## TiAg₄Cu₅ (P3m1, No. 156)
DFT-PBEsol results
E_form: 0.1 eV per atom

## Ti (titanium) (R-3m, No. 166), +1.6% [1-100] uniaxial strain, lateral dimensions fixed
DFT (r2SCAN) results
calculated band gap: 0.0 eV
lab value: unstrained Ti (P63/mmc): band gap 0 eV (a metal, no gap)

## PdCo₂Pt₅Ni₂ (P2/m, No. 10), under uniaxial strain of +1% in the [100] direction
vdW-DF2 results
density of states within about 0.2 eV of the Fermi energy: 1.218 states/eV per atom
spin polarization near the Fermi level: -46.23 %
highest spin moment of any atom: 1.820 μB

## Cs₂HfO₃ (Cmcm, No. 63)
DFT (r2SCAN) results
theoretical density: 6.330 g/cm3
avg. NN distance rNN: 2.354 Å
unit-cell edge length a: 11.33 Å
b: 7.737 Å
c-axis lattice parameter: 5.892 Å
min. NN distance for Hf: 1.909 Å